Calculations on the reaction Ru(CH3)Cp(CO)2* → Ru(CH2)Cp(CO)2* + H* on Ru(0001) precovered with 6.3 CH3 per nm² (1.59 nm² cell) with optB88-vdW//rev-vdW-DF2 (remark: the same calculation in rev-vdW-DF2 missed its lab check on clean surfaces' barriers; the layer rearranges into a higher form than its reference, and a lower one may exist; the barrier may be too high, as the path starts above the reactants' lowest state; the search may have missed a lower arrangement of the layer) yield an activation energy from the adsorbed reactant of 0.67 eV.